Simulation summary

NaNbWO6 [P-421m], -0.5% biaxial strain parallel to (001) by DFT-PBEsol → average volume per atom 12.3 Å3/atom
FePtSi [P63/mmc] by DFT-PBEsol → average volume per atom 13.0 Å3/atom
ordered Si0.5Ge0.1Sn0.4 [R3m], -0.5% biaxial strain parallel to (10-10) by DFT-r2SCAN → average volume per atom 25.8 Å3/atom
HfTe [P63/mmc] by DFT (LDA) → average volume per atom 21.9 Å3/atom